Calculated properties

Crystal  Space group  Case  Theory  Result
alpha-Sr2P2O7  -  (001)-oriented surface, top layer SrO2, then P  r2SCAN  occupied surface-state energy relative to the VBM 0.41 eV; E_CBM − ESS (lowest unoccupied surface state) 0.84 eV; mean in-plane tensile surface stress 0.2 N/m
orthorhombic Sb2Se3  Pnma  (101)-oriented surface, top layer Se, then Se  r2SCAN+rVV10  occupied surface-state energy relative to the VBM 0.12 eV; mean in-plane tensile surface stress 0.2 N/m